Simulation summary

- hexagonal LaCuGe (space group P$\bar{6}$m2), -0.75% biaxial strain parallel to (0001): r2SCAN a-axis length 4.207 angstrom, unit-cell parameter c 4.269 angstrom, density 6.980 g/cc, average distance from each atom to its closest neighbor 2.697 angstrom, min. La–1NN distance 3.234 angstrom, first-shell La bond distance (max.) 3.234 angstrom